Calculated properties

Q: What does r2SCAN give for Mg3PdAu in Cmcm?
A: The states at the Fermi level is 0.28 per eV per atom.

Q: What does r2SCAN give for Sc4Ti2Si3C3 in C2/c?
A: The states at the Fermi level is 0.52 per eV per atom.

Task: estimate the r2SCAN result for Co₂S₃ in P-31c, no. 163.
Answer: states at the Fermi level 0.31 per eV per atom

Task: estimate the r2SCAN result for Zn₃NiZr₂ in P6₃/mmc, no. 194.
Answer: states at the Fermi level 0.76 per eV per atom